| Crystal | System | Functional | Result |
|---|---|---|---|
| H-terminated Si(110) except at the reaction site | reaction SiCl4(g) → SiCl3* + Cl* (dissociative adsorption) at two bonded surface atoms (bare Si and bare Si), 1.25 nm² cell | r²SCAN+rVV10 | bond distance of the new Si-Si bond in the product state 2.40 Å; Cl-Si bond length of the newly formed bond in the product 2.09 Å |
| H-covered (11-20) face of 4H-SiC | reaction SiHCl(g) + H* → SiH2Cl* (insertion in a surface bond) at a surface Si atom, 1.07 nm² cell | r²SCAN+rVV10 | bond distance of the new Si-Si bond in the product state 2.37 Å; Si-H bond length of the newly formed bond in the product 1.48 Å |